Calculated properties

crystal  functional  W-O bond length in the transition state (breaking bond) [Å]  modulus of the imaginary harmonic frequency of the transition structure on a rigid slab [cm-1]  Q_ads^TS (Bader, net) [e]  zero-point energy contribution to the forward activation barrier [eV]
elementary step WOF* + * → WF* + O* on W(110)  rev-vdW-DF2  3.12  169  -1.17  -0.03